Formula, Space group, Case, Theory, Remark, Theoretical band gap [eV], measured
TlSe-type GaInTe₂, #140, +1% [100] uniaxial strain, HSE06, -, 0.24, -
As₂HfSn₂Zr, #51, -, r²SCAN, -, 0.00, -
AgBiSn, #215, -, LAK, -, 0.00, -
Si7Ge2Sn5, R3m, -2.4% biaxial strain in the (10-10) plane, PBEsol, -, 0.00, -
Co₇Rh, #187, +2.4% isotropic strain within the (11-20) plane, PBEsol, -, 0.00, -
Li₂Na₂O₂S₂Ti, #12, pressure: 4 GPa, LDA, doubtful: the gap is so narrow that the bands may be crossed or inverted, 0.03, -
CuInSn, #216, +2% [100] uniaxial strain, r²SCAN, -, 0.00, -
CoN₅Zr₄, #87, ferromagnetic, vdW-DF2, -, 0.00, -
NbRe₃Se₆Te₂, #156, -, rev-vdW-DF2, -, 0.00, -
HfPtSe₈Sn₂, #156, -, r²SCAN, -, 0.36, -
Mo₂V₇, #12, +2.25% isotropic strain within the (100) plane, r²SCAN, -, 0.00, -
C15 HfW₂, #227, -, r2SCAN+rVV10, -, 0.00, -
tin telluride (SnTe), #62, +0.8% isotropic strain within the (100) plane, rev-vdW-DF2, -, 0.16, "unstrained SnTe (NaCl type, Fm-3m): band gap = 0.18 eV (at L)"
Mg2Ag3Cd3, P-6m2, -, LDA, -, 0.00, -
GeSSe, #3, -, r2SCAN+D3(BJ), -, 0.30, -
Hf₃Se₇SnTe, #156, +1.6% isotropic strain within the (0001) plane, HSE06, -, 0.00, -
Cu₂O₃Sr, #59, -, HSE06, -, 0.00, -
LaSi₂Zn, #11, +1.5% [100] uniaxial strain, PBEsol+D3(BJ), -, 0.00, -
Cd₂GeSe₄, #121, -, HSE06, -, 2.31, -
Cs₂Rb₂SeTe, #15, Imma atomic arrangement, HSE06, -, 2.65, -
CsScTe₂, #194, same cell size and shape as RbScTe₂, evGW@r2SCAN, -, 2.39, -
rhenium hexafluoride (ReF₆), #148, -, PBEsol+SOC, doubtful: the gap is so narrow that the bands may be crossed or inverted, 0.04, -
C₈H₆BrN₃O₂, #2, +1.2% isotropic strain within the (001) plane, DD-r2SCANH, -, 5.35, -
BaCaHgP₂, #1, "P1 ordering, 57% unlike pairs", HSE06, -, 1.05, -
Bi₂In₅P₂Sb, #5, +1.5% isotropic strain within the (001) plane, HSE06, -, 0.00, -
Ag4SnSiS2Te4, Cm, +2.4% uniaxial strain along [010], sX-LDA, -, 0.62, -
RbSe₂Yb, #166, +1% isotropic strain within the (0001) plane, HSE06, doubtful: two programs disagree under PBEsol; 4f levels left out, 2.92, -
Al₃As₂B₃N₄, #38, -, HSE06+D3(BJ), -, 0.00, -
MgO₂Sc₆Zn, #225, +0.8% isotropic strain within the (110) plane, HSE06, -, 0.00, -
Hf2SnGeO8, Cmmm, on the lattice of Hf2TiGeO8, evGW0@PBEsol, -, 4.28, -
C12Cl8N4O2, C2/m, -, rVV10, -, 0.90, -
Cl₆InY, #12, -, rev-vdW-DF2, -, 3.47, -